Calculated properties

Within r2SCAN+U, orthorhombic NiMoO<sub>4</sub> [Cmcm, orthorhombic] is found to have a vibrational free energy (50 K) of 72 meV/atom, a vibrational free energy (100 K) of 71 meV/atom, a vibrational free energy (200 K) of 62 meV/atom, a vibrational free energy (298 K) of 45 meV/atom, a vibrational free energy (600 K) of -40 meV/atom and a vibrational free energy (1000 K) of -207 meV/atom. trigonal Ti<sub>2</sub>V<sub>4</sub>O<sub>9</sub> [P-3c1, trigonal] was studied in r2SCAN+U, where its vibrational free energy (50 K) equals 71 meV/atom, its vibrational free energy (100 K) equals 70 meV/atom, its vibrational free energy (200 K) equals 64 meV/atom, its vibrational free energy (298 K) equals 52 meV/atom, its vibrational free energy (600 K) equals -22 meV/atom and its vibrational free energy (1000 K) equals -175 meV/atom.